Simulation summary

α-phase Ga₂O₃ (space group R-3c) with 3.12% of the Ga atoms replaced by Ta (1.3×10²¹ cm⁻³), periodic neutral dopants, r2SCAN lattice of the undoped material, dopant site symmetry 1, SOC not included
functional: TASK on r2SCAN geometries
remark: not checked against measurements; another form is close in energy, and other methods may prefer it; dopant states pin the Fermi level, so the carrier count is an estimate
mean energy of the fourth-lowest majority-spin Ta d level in the conduction band (above the valence band edge): 6.00 eV
bottom of the fourth-lowest majority-spin Ta d level in the conduction band (above the valence band edge): 5.96 eV
top of the fourth-lowest majority-spin Ta d level in the conduction band (above the valence band edge): 6.02 eV
filling of the fourth-lowest majority-spin Ta d level in the conduction band: 0.0 %
share on Ta of the fourth-lowest majority-spin Ta d level in the conduction band: 76 %